Simulation summary

La6Ni6P16S(02-21) surface [R3m], treated as non-magnetic
functional: r2SCAN meta-GGA
surface energy: 1.1 J/m2

Sc6SeO12 [R-3]
functional: Boltzmann equation in the hybrid HSE06
share of the lattice thermal conductivity that is tunnelling between modes at 300 K by the Boltzmann equation in HSE06: 11.43 %
ratio of the best direction's lattice thermal conductivity to the worst's at 300 K by the Boltzmann equation in HSE06: 1.26
lattice thermal conductivity in its worst direction at 300 K by the Boltzmann equation in HSE06: 5.45 W/(m K)
mean width of the phonons, as a share of their frequency, at 300 K by the Boltzmann equation in HSE06: 2.05 %
mean lattice thermal conductivity in HSE06 at 300 K: 5.9 W/(m K)